Simulation summary

compound, case, method, remark, result
low-density a-InGaZnO₄ (ρ = 5.24 g/cm³), "Zn atom (neighbours O at 1.82, 1.94 and 1.97 Å; nearest metal Ga at 2.67 Å; 1.77 Å from the defect) at an O vacancy (charge +2; the missing O was bonded to 1 Ga and 3 Zn; nearest metals Zn at 1.8 Å, Ga at 2.0 Å, Zn at 2.8 Å, Zn at 2.8 Å and In at 3.5 Å)", LAK on r²SCAN geometries, such values missed their lab check; a learned potential made the glass; includes a lasting rearrangement of the glass, ⁶⁷Zn quadrupolar coupling constant C_Q 49.0 MHz; quadrupolar asymmetry parameter η_Q 0.65
O vacancy in a sandwich of monoclinic HfO₂(001) between TiN(111) electrodes, "in monoclinic HfO₂, 4.5 Å from the outermost electrode layer at interface 1, site with 3 Hf nearest neighbours, areal density 6.3×10¹³ cm⁻²", DFT (r2SCAN), one site in one model, Bader electron transfer from the defect to the electrode 0.03; shortest Hf–Hf interatomic distance across the vacancy 3.35 Å
"methylated amorphous SiO2 (a model of SiOCH), with 2.8 Si-CH3 and 1.4 OH per nm², carrying the product of O-H* + Ru(EtCp)(dmpd) → O-Ru(EtCp)* + Hdmpd", "reaction Ru(EtCp)* + H2 → RuH(EtCp)* + H* (with that H on an atom that held the fragment), 10 Pa gas pressure, 1.45 nm² cell", transition-state theory on rev-vdW-DF2//r²SCAN+rVV10, "not checked against measurements; one patch of a glass that a learned potential made; the precursor's own reaction is doubtful; the product can fall back, so it assumes a further step that takes 1 s; the slab may have a lower form", "log10 of the net rate per site in s⁻¹ at 150 °C, for this reaction in the absence of competing ones -17.3; log10 of the net rate per site in s⁻¹ at 250 °C, for this reaction in the absence of competing ones -16.0; log10 of the net rate per site in s⁻¹ at 350 °C, for this reaction in the absence of competing ones -15.1; log10 of the net rate per site in s⁻¹ at 450 °C, for this reaction in the absence of competing ones -14.4"
O at the hcp Ru Σ13 (314̄0)[0001] symmetric tilt boundary, A = 0.83 nm² per solute, DFT-PBEsol, the same calculation in r2SCAN missed its lab check, "solute trapping energy at the most stable trap site relative to an interstitial site in bulk Ru, negative if trapped -1.99 eV"
Si_Al at the 180° domain wall parallel to (213̄0) in hexagonal wurtzite AlN, "kinked IDB*, kink spacing 2½ cells, migrating by kink motion, charge state +1, one defect per 82 Å² of wall", LDA on r²SCAN+rVV10 geometries, "not checked against measurements; uncorrected for its images' field, which can attract the wall", "activation energy for the domain wall to step through the defect (easier direction) 1.520 eV; activation energy for the domain wall to step through the defect (harder direction) 1.521 eV; E_a for domain-wall motion past the defect (overall, easy direction) 1.526 eV; highest overall energy barrier for domain-wall motion past the defect in the harder direction 1.590 eV"
adsorbate-free W(110) surface, "ordered monolayer of the amine C8H19N (R-NH2 → RNH2*, R = octyl), 4.72 × 10¹⁴ molecules/cm², 1 per cell", rev-vdW-DF2, not checked against measurements, reaction energy per molecule relative to the uncoated surface and gas-phase molecules (negative = favorable) -1.70 eV; monolayer formation energy per unit area from the uncoated surface and the gas (negative if favourable) -8.0 eV/nm²; WF of the uncoated surface 5.09 eV
"SiMe3(OEt) adsorbed on amorphous Si2N2O with 1.7 NH2, 3.4 OH and 3.4 NH per nm²", "adsorbed as the whole molecule, 0.85 per square nanometre", HSE06-D3//r²SCAN+rVV10, "not checked against measurements; one small patch, and a learned potential made the glass; the surface is metastable, as it has a lower form", adsorbate binding energy E_b (more negative = stronger binding) -0.89 eV
CH₃C(CH₃)NC on Ni/Si-terminated NiSi(111), -, rev-vdW-DF2, -, net adsorbate charge (Bader partitioning of the electron density) -1.73 e; Δφ on adsorption at 1.16 nm² per adsorbate -1.02 eV; largest harmonic frequency of the adsorbed species 3034 1/cm